crystal	system	method	remark	classical electron trapping barrier from configuration-coordinate potential energy curves, defect charge +1 before capture [eV]	non-radiative electron-capture barrier by Marcus theory, starting from charge state +1 [eV]
monoclinic HfO₂	Se_O center, on O bonded to 3 Hf at 2.08 Å on average, magnetization 1 μB per cell at charge +1 and 0 μB per cell at charge 0	hybrid DFT (HSE06)	it has rearranged away from the named sites; one charge is never the lowest (negative U); such barriers missed their lab check, and real ones can be far lower	1.07	1.50